Relaxed structures from a DFT study of an O vacancy near the interface of HfO2/SiO2 on Si(001) (model 2)

They can include metastable forms and reference structures, such as a clean host or a free molecule. Learned potentials proposed many of the starting structures, and made any amorphous part.

A periodic cell (H4Hf33O129Si122), relaxed in HSE06:
288
Lattice="10.8885 0 0 0 10.8885 0 -0.2638 -0.329 39.0348" pbc="T T T"
O 7.961 7.99 0.203
O 2.735 8.073 0.289
O 2.682 2.591 0.375
Si 7.391 1.642 0.646
Si 1.649 6.899 0.624
Si 9.032 9.178 0.562
Si 1.594 1.437 0.744
Si 8.992 3.45 0.747
Si 6.84 6.891 0.669
Si 3.758 3.727 0.823
Si 3.843 9.193 0.751
Si 10.778 8.03 1.753
Si 5.483 2.527 1.854
Si 8.03 5.251 1.91
Si 10.787 2.535 1.973
Si 2.679 10.736 2.049
Si 8.104 10.762 2.044
Si 2.623 5.318 2.092
Si 5.374 8.037 2.082
Si 9.464 6.644 3.208
Si 4.107 1.212 3.313
Si 6.705 3.923 3.323
Si 1.224 9.347 3.27
Si 9.53 1.149 3.394
Si 1.214 3.945 3.358
Si 4.033 6.637 3.413
Si 6.706 9.439 3.399
Si 2.675 2.578 4.637
Si 8.118 8.009 4.631
Si 8.107 2.558 4.658
Si 5.374 5.254 4.731
Si 10.763 5.317 4.684
Si 2.61 8.016 4.665
Si 10.849 10.681 4.734
Si 5.356 10.759 4.763
Si 1.336 1.196 6.02
Si 9.433 3.929 6.041
Si 6.754 6.648 6.019
Si 1.27 6.652 6.034
Si 6.751 1.228 6.061
Si 3.996 3.915 6.07
Si 9.453 9.341 6.059
Si 3.968 9.367 6.052
Si 5.388 2.574 7.419
Si 10.836 2.558 7.358
Si 2.631 5.297 7.398
Si 8.084 5.291 7.401
Si 5.36 7.993 7.372
Si 10.816 7.992 7.415
Si 2.642 10.732 7.422
Si 8.09 10.727 7.399
Si 4.027 1.196 8.749
Si 9.466 1.21 8.734
Si 1.28 3.922 8.744
Si 6.721 9.346 8.737
Si 6.738 3.948 8.786
Si 9.447 6.634 8.761
Si 3.999 6.651 8.765
Si 1.276 9.363 8.774
Si 2.671 2.572 10.078
Si 8.148 2.597 10.116
Si 5.358 5.297 10.134
Si 10.791 5.263 10.106
Si 2.646 8.017 10.144
Si 8.082 7.993 10.109
Si 5.371 10.706 10.089
Si 10.765 10.7 10.104
Si 1.274 1.196 11.36
Si 6.772 1.182 11.379
Si 4.021 3.907 11.48
Si 1.237 6.631 11.452
Si 6.736 6.648 11.494
Si 9.405 9.347 11.505
Si 4.028 9.384 11.502
Si 9.482 3.951 11.557
Si 2.593 -0.108 12.753
Si 0.029 2.528 12.804
Si 5.453 2.504 12.753
Si 2.608 5.279 12.783
Si 8.041 10.753 12.832
Si 8.055 5.303 12.918
Si 5.426 8.042 12.865
Si 10.748 7.951 12.851
Si 9.498 1.193 14.11
Si 3.978 1.259 14.079
Si 4.007 6.631 14.089
Si 1.268 9.367 14.085
Si 6.735 3.819 14.231
Si 1.378 3.86 14.225
Si 6.67 9.49 14.311
Si 9.35 6.699 14.351
Si 4.962 4.897 15.304
Si 3.394 3.119 15.414
Si 10.545 4.94 15.375
Si 2.81 8.176 15.362
Si 10.657 10.545 15.426
Si 8.386 2.67 15.537
Si 4.88 10.547 15.529
Si 8.287 8.472 15.685
O 9.427 3.872 15.897
O 3.877 9.302 15.887
O 9.539 9.475 15.995
H 0.417 0.289 16.607
O 2.087 7.48 16.642
H 5.265 5.248 16.72
O 0.45 5.355 16.713
O 8.06 1.901 16.937
O 5.058 0.403 16.978
O 3.798 2.709 16.982
O 7.57 8.335 17.171
Si 1.191 6.489 17.527
Si 4.652 1.684 17.897
O 0.022 7.361 18.216
Si 7.614 1.465 18.434
O 2.133 5.646 18.545
O 7.582 10.716 18.504
O 6.088 2.066 18.586
Si 7.579 9.105 18.605
O 3.598 1.49 19.142
O 3.9 7.432 19.09
O 8.885 8.597 19.427
O 4.149 9.962 19.405
O 8.647 2.039 19.547
O 6.32 8.546 19.495
Si 10.341 7.901 19.612
Si 3.069 6.193 19.725
Si 4.75 8.55 19.882
Si 3.628 0.334 20.238
O 4.167 5.169 20.276
O 0.566 8.779 20.313
O 10.469 3.805 20.583
O 9.958 6.598 20.568
Si 9.645 2.403 20.81
O 6.77 5.797 20.789
O 2.018 6.579 20.926
O 2.217 -0.105 20.952
O 10.725 1.156 20.998
Si 5.407 5.114 21.31
O 4.248 8.382 21.433
O 4.574 0.68 21.486
O 5.556 3.568 21.703
Hf 8.255 6.713 21.699
Hf 1.951 8.52 21.739
O 6.981 10.478 21.738
Hf 0.241 5.247 21.835
Si 1.008 0.555 21.925
O 8.776 2.454 22.185
O 9.097 8.653 22.25
Si 5.683 0.223 22.524
O 6.82 7.962 22.648
Si 7.692 9.363 22.685
O 0.674 10.03 22.702
O 9.194 5.454 22.809
O 5.072 5.763 22.818
O 1.65 1.598 22.929
O 0.57 7.378 22.999
O -0.007 3.731 23.086
O 2.029 5.036 23.149
O 6.065 1.492 23.47
O 2.922 8.194 23.539
Hf 5.396 3.529 23.642
Hf 4.923 7.723 23.64
O 5.388 9.984 23.682
Hf 9.111 3.337 23.928
Hf 10.365 8.877 24.045
Hf 1.62 3.201 24.136
O 8.118 10.054 24.083
O 3.677 2.797 24.335
O 7.194 3.986 24.29
Hf 1.956 6.576 24.489
O 8.954 7.733 24.987
Hf 6.682 0.386 25.231
O -0.126 2.426 25.224
O 3.816 6.558 25.197
O 8.266 1.862 25.268
O 6.151 7.494 25.294
O 0.642 5.246 25.374
O 0.066 10.266 25.43
O 0.655 7.847 25.643
O 5.216 4.349 25.877
O 9.093 4.485 25.924
Hf 9.961 6.342 26.13
O 5.831 1.942 26.16
O 2.049 3.365 26.151
Hf 9.801 0.84 26.292
Hf 7.172 3.586 26.41
O 5.716 10.006 26.433
Hf 3.905 2.7 26.453
Hf 7.491 8.554 26.456
O 8.207 10.487 26.545
Hf 5.169 6.263 26.769
Hf 0.23 3.709 27.036
O 3.3 0.911 27.195
Hf 1.19 9.442 27.162
O 3.067 8.765 27.305
O 6.842 5.21 27.549
O 8.973 7.564 27.484
O 9.729 2.326 27.688
O 6.266 7.743 27.845
O 0.031 0.042 27.892
O -0.185 5.557 27.879
Hf 4.504 10.101 28.128
O 3.813 6.145 28.248
O 7.252 2.79 28.326
O 3.831 3.405 28.357
O 1.119 2.674 28.515
O 0.767 8.066 28.542
O 6.456 10.074 29.076
Hf 2.832 1.721 29.185
O 2.392 10.3 29.221
O 4.674 0.876 29.302
Hf 9.925 7.116 29.295
Hf 2.734 7.643 29.272
Hf 10.485 1.367 29.455
Hf 7.147 4.482 29.547
Hf 6.629 1.246 29.559
O 4.435 8.592 29.642
O 8.615 0.7 29.661
O 8.849 5.451 29.781
Hf 6.384 8.098 29.891
Hf 4.083 4.679 30.02
O 5.887 5.991 29.995
O 8.535 8.394 30.075
O 5.651 3.161 30.28
O 1.384 1.279 30.53
O 2.661 5.977 30.499
O 10.532 10.42 30.82
O 2.895 3.175 30.85
O 10.43 2.87 31.035
O -0.17 6.477 31.013
O 1.95 8.269 31.129
Hf 8.564 10.244 31.247
Hf 1.71 10.252 31.237
O 7.815 3.801 31.41
O 6.992 1.099 31.51
Hf 9.679 4.741 31.588
O 6.787 9.158 31.656
O 3.464 -0.089 31.922
Hf 1.32 2.727 32.029
O 4.916 4.695 32.142
Hf 6.144 2.818 32.31
Hf 1.545 6.553 32.257
O 0.772 4.605 32.462
O 5.363 7.411 32.58
O 1.145 0.739 32.948
Si 4.44 0.488 33.13
Si 4.736 5.992 33.139
Si 6.13 8.761 33.102
O 8.831 10.325 33.225
O 8.982 5.385 33.3
O 3.173 6.229 33.347
O 0.549 7.56 33.627
O 5.239 9.982 33.623
O 6.431 3.256 34.194
O 7.331 8.452 34.162
O 3.348 0.657 34.428
Si 1.798 0.991 34.413
O 1.564 2.676 34.355
O 5.608 5.746 34.464
Si 8.5 9.527 34.594
Si 9.208 5.137 34.865
O 10.176 3.826 35.016
Si -0.015 7.632 35.12
Si 6.341 4.508 35.196
O 9.868 8.898 35.218
Si 0.789 3.587 35.529
O 9.964 6.366 35.558
O 0.976 0.396 35.662
O 7.835 4.897 35.666
O 1.602 4.929 35.783
O 7.875 10.385 35.836
O 1.273 7.549 36.141
O 5.435 4.272 36.507
Si 1.902 6.187 36.774
O 0.752 2.663 36.85
O 9.611 1.006 37.005
Si 0.322 1.103 36.977
O 3.52 6.205 36.953
Si 8.394 -0.03 37.285
Si 4.666 5.216 37.56
O 7.205 0.717 38.122
O 1.139 5.892 38.188
O 9.01 9.642 38.185
O 0.894 0.465 38.338
H 9.106 3.482 38.391
O 5.76 6.083 38.377
O 3.937 4.158 38.512
H 4.2 9.452 38.572

A periodic cell (H4Hf33O129Si122, charge +1, net moment 1 μB), relaxed in HSE06:
288
Lattice="10.8885 0 0 0 10.8885 0 -0.2638 -0.329 39.0348" pbc="T T T"
O 7.9 7.949 0.228
O 2.656 8.042 0.311
O 2.628 2.548 0.394
Si 8.964 9.138 0.607
Si 7.307 1.601 0.677
Si 1.561 6.884 0.68
Si 6.774 6.867 0.729
Si 1.548 1.389 0.777
Si 8.919 3.41 0.763
Si 3.703 3.687 0.834
Si 3.777 9.152 0.78
Si 10.706 8.006 1.81
Si 5.417 2.495 1.887
Si 7.969 5.211 1.939
Si 10.726 2.495 1.978
Si 2.568 5.285 2.099
Si 5.309 8.013 2.126
Si 2.627 10.695 2.085
Si 8.038 10.729 2.074
Si 9.402 6.601 3.242
Si 4.052 1.174 3.343
Si 1.17 9.314 3.308
Si 9.477 1.113 3.411
Si 1.161 3.904 3.365
Si 6.649 3.884 3.352
Si 3.974 6.596 3.436
Si 6.649 9.408 3.435
Si 2.62 2.542 4.655
Si 8.057 2.519 4.678
Si 10.716 5.274 4.7
Si 2.558 7.975 4.69
Si 8.061 7.97 4.658
Si 5.318 5.216 4.753
Si 10.794 10.65 4.76
Si 5.304 10.726 4.794
Si 1.288 1.16 6.04
Si 6.702 6.607 6.04
Si 6.706 1.19 6.083
Si 3.945 3.874 6.088
Si 9.387 3.887 6.057
Si 1.222 6.608 6.052
Si 3.92 9.325 6.072
Si 9.404 9.302 6.079
Si 5.343 2.536 7.434
Si 10.79 2.519 7.376
Si 8.039 5.249 7.414
Si 2.585 5.256 7.415
Si 5.313 7.953 7.39
Si 10.771 7.951 7.428
Si 2.596 10.692 7.436
Si 8.045 10.687 7.417
Si 9.426 1.167 8.747
Si 3.987 1.153 8.759
Si 1.239 3.879 8.759
Si 6.698 3.905 8.797
Si 3.957 6.608 8.778
Si 9.407 6.591 8.771
Si 1.235 9.319 8.785
Si 6.68 9.303 8.751
Si 2.634 2.529 10.086
Si 8.11 2.555 10.125
Si 10.752 5.222 10.116
Si 5.32 5.255 10.142
Si 8.047 7.949 10.116
Si 5.332 10.665 10.098
Si 10.727 10.656 10.111
Si 2.608 7.976 10.153
Si 1.241 1.149 11.363
Si 6.738 1.137 11.385
Si 3.987 3.862 11.486
Si 1.202 6.586 11.457
Si 6.704 6.6 11.495
Si 3.994 9.341 11.508
Si 9.373 9.301 11.509
Si 9.448 3.905 11.563
Si 0 2.481 12.804
Si 5.422 2.461 12.755
Si 2.576 5.235 12.785
Si 2.561 10.736 12.758
Si 8.012 10.706 12.832
Si 8.022 5.255 12.921
Si 10.719 7.909 12.855
Si 5.401 7.998 12.859
Si 9.474 1.143 14.106
Si 3.951 1.211 14.077
Si 3.986 6.588 14.076
Si 1.24 9.322 14.091
Si 1.352 3.809 14.225
Si 6.706 3.771 14.234
Si 9.324 6.649 14.345
Si 6.651 9.436 14.307
Si 4.937 4.86 15.299
Si 2.799 8.133 15.349
Si 3.378 3.077 15.406
Si 10.512 4.886 15.363
Si 10.631 10.5 15.43
Si 8.362 2.618 15.528
Si 4.867 10.497 15.513
Si 8.271 8.418 15.677
O 9.397 3.823 15.897
O 3.858 9.261 15.89
O 9.513 9.429 16.003
H 0.386 0.246 16.614
O 2.096 7.414 16.632
H 5.232 5.212 16.718
O 0.414 5.302 16.705
O 8.055 1.839 16.933
O 5.078 0.354 16.961
O 3.815 2.672 16.973
O 7.57 8.266 17.176
Si 1.187 6.426 17.495
Si 4.665 1.635 17.87
O 0.033 7.32 18.188
Si 7.617 1.399 18.424
O 2.121 5.562 18.511
O 7.597 10.649 18.516
O 6.094 2 18.593
Si 7.583 9.04 18.6
O 3.936 7.312 19.047
O 3.595 1.415 19.101
O 4.109 9.856 19.343
O 8.664 1.963 19.539
O 6.324 8.493 19.5
O 8.87 8.502 19.454
Si 10.354 7.841 19.582
Si 3.082 6.086 19.674
Si 4.746 8.463 19.828
Si 3.643 0.249 20.178
O 4.163 5.052 20.247
O 0.569 8.72 20.3
O 9.99 6.532 20.538
O 10.503 3.71 20.586
O 6.769 5.718 20.735
Si 9.668 2.31 20.789
O 2.038 6.491 20.882
O 2.249 10.709 20.935
O -0.135 1.069 20.995
Si 5.412 5.028 21.269
O 4.627 0.595 21.396
O 4.229 8.299 21.38
Hf 8.251 6.652 21.611
O 5.601 3.483 21.67
Hf 1.999 8.431 21.668
Hf 0.255 5.182 21.796
O 7.026 10.429 21.812
Si 1.046 0.471 21.906
O 8.808 2.357 22.175
O 9.081 8.628 22.294
Si 5.659 0.135 22.504
O 6.802 7.858 22.586
O 9.171 5.374 22.719
Si 7.642 9.257 22.742
O 0.726 9.939 22.68
O 5.079 5.671 22.783
O 1.677 1.514 22.929
O 0.596 7.254 22.94
O 0.004 3.711 23.119
O 2.058 4.948 23.133
O 6.007 1.41 23.462
O 2.914 8.104 23.491
Hf 5.439 3.483 23.597
Hf 4.923 7.681 23.604
O 5.282 9.875 23.603
Hf 9.11 3.283 23.886
Hf 10.426 8.742 23.934
Hf 1.634 3.115 24.122
O 7.903 9.831 24.239
O 7.213 3.975 24.277
O 3.703 2.884 24.351
Hf 2.024 6.477 24.447
O 9 7.578 24.881
O -0.107 2.344 25.233
O 3.87 6.558 25.201
O 6.182 7.541 25.249
Hf 6.628 0.405 25.262
O 8.268 1.841 25.265
O -0.072 10.186 25.344
O 0.698 5.22 25.427
O 0.705 7.782 25.551
O 9.184 4.381 25.871
O 5.305 4.432 25.98
O 5.822 2.033 26.074
O 2.032 3.295 26.144
Hf 9.98 6.266 26.1
Hf 9.796 0.813 26.291
Hf 7.657 8.589 26.277
Hf 7.227 3.596 26.397
O 5.636 10.11 26.446
Hf 3.948 2.855 26.466
O 8.18 10.534 26.594
Hf 5.326 6.351 26.758
Hf 0.221 3.652 27.018
Hf 1.087 9.328 26.968
O 3.439 1.126 27.338
O 7.187 5.388 27.372
O 9.241 7.771 27.355
O 2.99 9.138 27.351
O 9.711 2.257 27.749
O 6.535 7.869 27.791
O 0.119 0 27.854
O 10.609 5.494 27.904
O 3.872 6.417 28.148
Hf 4.58 10.431 28.202
O 3.751 3.623 28.337
O 7.052 2.923 28.363
O 1.131 2.664 28.531
O 0.885 8.062 28.478
O 6.547 10.395 29.07
Hf 10.01 7.202 29.207
Hf 2.846 7.88 29.217
Hf 2.936 1.935 29.285
O 4.844 1.277 29.439
Hf 7.091 4.784 29.369
Hf 10.65 1.345 29.473
O 4.594 8.797 29.532
O 2.788 10.612 29.521
Hf 6.785 1.409 29.767
Hf 4.166 4.957 29.791
Hf 6.537 8.333 29.789
O 8.737 5.811 29.879
O 8.719 8.553 30.03
O 8.757 0.824 30.092
O 5.978 6.414 30.073
O 2.75 6.193 30.416
O 1.522 1.409 30.651
O -0.074 10.402 30.74
O 8.154 3.618 30.774
O 5.671 3.96 30.778
O 2.992 3.408 30.908
O -0.042 6.483 30.901
O 10.652 2.985 30.971
O 1.947 8.393 31.014
Hf 8.95 10.151 31.321
Hf 1.934 10.356 31.329
Hf 9.804 4.755 31.372
O 6.964 9.412 31.635
O 6.681 1.523 31.764
Hf 1.474 2.888 32.092
Hf 1.645 6.657 32.144
Hf 6.818 3.362 32.277
O 0.779 4.737 32.518
O 3.464 10.144 32.529
O 5.389 7.826 32.789
O 1.364 0.849 32.988
O 8.663 4.63 33.079
Si 6.401 9.043 33.114
O 3.259 6.357 33.298
O 9.101 10.452 33.291
O 0.711 7.828 33.464
O 5.913 3.968 33.917
O 5.636 10.255 33.886
Si 4.404 7.239 33.965
Si 4.021 10.078 34.021
O 7.619 8.537 34.052
Si 1.768 0.996 34.547
O 1.61 2.682 34.5
Si 9.087 4.98 34.645
Si 8.701 9.618 34.635
O 3.806 8.594 34.682
O 3.24 0.383 34.839
O 9.918 6.332 34.769
O 5.424 6.415 34.905
Si 0.026 7.617 34.897
O 10.086 3.768 35.087
Si 6.099 4.965 35.162
O 9.981 8.875 35.267
O 7.707 5.067 35.463
Si 0.71 3.554 35.625
O 0.745 0.45 35.659
O 1.504 4.897 35.848
O 7.979 10.418 35.845
O 1.13 7.414 36.069
O 5.35 4.414 36.468
Si 1.778 6.149 36.842
O 0.664 2.659 36.953
O 3.385 6.201 37.045
Si 0.222 1.1 37.068
O 9.519 1.05 37.19
Si 8.34 -0.047 37.367
Si 4.566 5.228 37.62
O 7.093 0.646 38.149
O 0.982 5.905 38.232
O 8.948 9.596 38.218
O 0.879 0.407 38.352
H 9.016 3.466 38.408
O 3.893 4.072 38.491
O 5.651 6.079 38.45
H 4.133 9.402 38.594

A periodic cell (H4Hf33O129Si122, charge +1, net moment 1 μB), relaxed in HSE06:
288
Lattice="10.8885 0 0 0 10.8885 0 -0.2638 -0.329 39.0348" pbc="T T T"
O 7.961 7.995 0.216
O 2.735 8.082 0.299
O 2.685 2.597 0.386
Si 9.032 9.185 0.548
Si 7.397 1.648 0.626
Si 1.652 6.903 0.606
Si 1.595 1.439 0.729
Si 8.998 3.46 0.728
Si 6.836 6.894 0.655
Si 3.847 9.204 0.735
Si 3.76 3.735 0.813
Si 10.78 8.036 1.755
Si 5.488 2.529 1.854
Si 8.032 5.255 1.905
Si 10.786 2.544 1.966
Si 2.683 10.741 2.046
Si 8.105 10.772 2.043
Si 2.622 5.327 2.093
Si 5.372 8.045 2.079
Si 9.464 6.648 3.197
Si 4.109 1.217 3.303
Si 1.215 3.95 3.348
Si 6.707 3.93 3.316
Si 1.225 9.355 3.262
Si 9.529 1.16 3.385
Si 4.032 6.647 3.405
Si 6.708 9.444 3.387
Si 2.676 2.582 4.639
Si 8.119 8.011 4.633
Si 8.107 2.566 4.662
Si 5.375 5.261 4.729
Si 10.763 5.324 4.684
Si 2.609 8.026 4.668
Si 10.848 10.688 4.733
Si 5.359 10.765 4.763
Si 1.335 1.202 6.016
Si 9.434 3.938 6.037
Si 1.269 6.658 6.03
Si 6.753 6.654 6.016
Si 3.97 9.375 6.047
Si 6.751 1.234 6.058
Si 3.997 3.923 6.064
Si 9.453 9.348 6.053
Si 5.387 2.581 7.423
Si 10.836 2.565 7.363
Si 2.631 5.303 7.402
Si 8.084 5.298 7.405
Si 5.36 8 7.376
Si 10.814 7.998 7.419
Si 2.642 10.739 7.425
Si 8.091 10.732 7.403
Si 4.026 1.203 8.748
Si 9.465 1.217 8.733
Si 1.28 3.93 8.744
Si 6.721 9.353 8.737
Si 6.739 3.954 8.784
Si 9.445 6.642 8.763
Si 3.999 6.658 8.764
Si 1.277 9.367 8.771
Si 2.67 2.579 10.084
Si 8.146 2.602 10.123
Si 5.36 5.305 10.139
Si 10.791 5.271 10.114
Si 2.645 8.022 10.15
Si 8.079 8 10.119
Si 5.37 10.714 10.095
Si 10.766 10.706 10.108
Si 1.273 1.203 11.359
Si 6.77 1.19 11.383
Si 4.022 3.917 11.481
Si 1.235 6.639 11.456
Si 6.732 6.655 11.5
Si 4.026 9.39 11.502
Si 9.404 9.357 11.507
Si 9.479 3.958 11.559
Si 2.593 -0.101 12.761
Si 0.027 2.531 12.81
Si 5.452 2.514 12.762
Si 2.608 5.287 12.79
Si 8.039 10.761 12.842
Si 8.055 5.31 12.928
Si 5.42 8.049 12.877
Si 10.746 7.96 12.86
Si 9.498 1.201 14.116
Si 3.977 1.266 14.08
Si 4.002 6.637 14.099
Si 1.266 9.377 14.088
Si 6.735 3.829 14.238
Si 1.383 3.858 14.222
Si 6.669 9.496 14.313
Si 9.349 6.707 14.354
Si 4.965 4.908 15.316
Si 3.399 3.126 15.427
Si 10.55 4.944 15.377
Si 2.8 8.183 15.38
Si 10.658 10.554 15.438
Si 4.877 10.556 15.541
Si 8.385 2.676 15.552
Si 8.283 8.479 15.7
O 9.429 3.881 15.891
O 3.876 9.308 15.878
O 9.538 9.48 15.986
H 0.417 0.296 16.618
H 5.271 5.262 16.729
O 0.483 5.355 16.691
O 2.066 7.505 16.653
O 8.056 1.907 16.94
O 5.049 0.418 16.976
O 3.797 2.717 16.986
O 7.56 8.343 17.169
Si 1.19 6.49 17.543
Si 4.647 1.692 17.914
O -0.002 7.327 18.221
Si 7.611 1.468 18.446
O 2.148 5.646 18.536
O 7.564 10.721 18.49
O 6.087 2.078 18.584
Si 7.574 9.11 18.614
O 3.591 1.495 19.146
O 3.894 7.44 19.082
O 8.899 8.623 19.405
O 4.158 9.973 19.395
O 8.649 2.036 19.546
O 6.318 8.543 19.492
Si 10.331 7.893 19.621
Si 3.076 6.196 19.727
Si 4.745 8.556 19.88
Si 3.624 0.331 20.243
O 4.183 5.177 20.265
O 0.573 8.764 20.298
O 10.461 3.812 20.573
O 9.935 6.599 20.58
Si 9.646 2.409 20.816
O 6.781 5.788 20.801
O 2.21 -0.111 20.943
O 2.018 6.571 20.921
O 10.726 1.162 21
Si 5.41 5.114 21.317
O 4.238 8.388 21.426
O 4.57 0.678 21.488
O 5.546 3.567 21.705
Hf 8.252 6.694 21.741
Hf 1.946 8.513 21.743
O 6.972 10.468 21.726
Hf 0.243 5.239 21.846
Si 1.006 0.551 21.925
O 8.767 2.457 22.182
O 9.09 8.643 22.237
Si 5.681 0.216 22.523
O 6.816 7.958 22.656
Si 7.69 9.36 22.678
O 0.667 10.021 22.691
O 9.211 5.437 22.839
O 5.071 5.769 22.817
O 1.66 1.58 22.933
O 0.566 7.371 22.994
O 0.002 3.7 23.067
O 2.025 5.031 23.148
O 6.07 1.484 23.464
O 2.919 8.187 23.538
Hf 5.4 3.512 23.645
Hf 4.921 7.718 23.651
O 5.39 9.978 23.682
Hf 9.119 3.333 23.931
Hf 10.356 8.875 24.043
Hf 1.624 3.19 24.134
O 8.131 10.059 24.066
O 3.678 2.787 24.334
O 7.198 3.98 24.287
Hf 1.952 6.57 24.491
O 8.947 7.727 24.982
Hf 6.688 0.379 25.229
O -0.121 2.421 25.223
O 3.811 6.554 25.2
O 8.27 1.856 25.266
O 6.149 7.486 25.298
O 0.632 5.239 25.363
O 0.067 10.261 25.421
O 0.65 7.842 25.641
O 5.217 4.343 25.873
O 9.091 4.475 25.925
O 5.832 1.937 26.147
O 2.053 3.368 26.148
Hf 9.954 6.333 26.125
Hf 9.804 0.834 26.288
Hf 7.172 3.579 26.409
O 5.72 10.001 26.433
Hf 3.905 2.694 26.453
Hf 7.486 8.547 26.462
O 8.211 10.477 26.536
Hf 5.167 6.253 26.771
Hf 0.231 3.703 27.034
O 3.305 0.906 27.196
Hf 1.185 9.427 27.152
O 3.064 8.761 27.305
O 6.84 5.202 27.55
O 8.972 7.557 27.482
O 9.731 2.318 27.686
O 6.261 7.734 27.847
O 0.033 0.031 27.887
O -0.183 5.553 27.873
Hf 4.504 10.096 28.129
O 7.25 2.781 28.324
O 3.811 6.137 28.252
O 3.836 3.399 28.357
O 1.122 2.665 28.511
O 0.768 8.059 28.541
O 6.459 10.066 29.077
Hf 2.835 1.715 29.184
O 2.401 10.298 29.227
O 4.676 0.869 29.305
Hf 9.926 7.107 29.291
Hf 2.734 7.636 29.271
Hf 10.488 1.358 29.449
Hf 7.147 4.476 29.546
Hf 6.63 1.239 29.558
O 4.434 8.586 29.643
O 8.617 0.692 29.661
O 8.851 5.44 29.778
Hf 6.382 8.091 29.89
Hf 4.084 4.675 30.018
O 5.887 5.984 29.998
O 8.536 8.386 30.072
O 5.652 3.156 30.283
O 1.385 1.274 30.528
O 2.663 5.971 30.504
O 2.895 3.17 30.848
O 10.536 10.411 30.818
O 10.431 2.869 31.027
O -0.171 6.469 31.014
O 1.948 8.262 31.129
Hf 1.715 10.245 31.231
Hf 8.569 10.23 31.236
O 7.814 3.798 31.414
O 6.99 1.093 31.51
Hf 9.678 4.734 31.586
O 6.788 9.145 31.659
O 3.465 -0.102 31.934
Hf 1.319 2.723 32.021
O 4.914 4.689 32.149
Hf 6.146 2.81 32.307
Hf 1.544 6.545 32.252
O 0.769 4.598 32.469
O 5.356 7.405 32.593
O 1.145 0.739 32.947
Si 4.444 0.481 33.135
Si 4.729 5.985 33.144
Si 6.129 8.754 33.104
O 8.838 10.315 33.22
O 8.984 5.379 33.305
O 3.165 6.218 33.358
O 0.545 7.557 33.626
O 5.247 9.978 33.633
O 6.44 3.248 34.197
O 7.33 8.444 34.167
O 3.348 0.646 34.438
Si 1.801 0.986 34.408
O 1.568 2.671 34.363
O 5.597 5.737 34.476
Si 8.501 9.519 34.582
Si 9.209 5.133 34.867
O 10.174 3.82 35.032
Si -0.02 7.629 35.114
Si 6.346 4.502 35.19
O 9.863 8.893 35.229
Si 0.791 3.582 35.525
O 9.97 6.359 35.567
O 0.97 0.393 35.659
O 7.835 4.898 35.674
O 1.609 4.922 35.785
O 7.878 10.388 35.826
O 1.27 7.552 36.142
O 5.445 4.264 36.513
Si 1.902 6.188 36.756
O 0.758 2.664 36.858
O 9.612 1.014 37.021
Si 0.324 1.106 36.966
O 3.52 6.21 36.956
Si 8.396 -0.025 37.266
Si 4.669 5.219 37.542
O 7.204 0.714 38.117
O 1.145 5.894 38.184
O 9.006 9.648 38.182
O 0.896 0.465 38.334
H 9.116 3.502 38.376
O 5.757 6.093 38.371
O 3.945 4.171 38.518
H 4.202 9.459 38.555
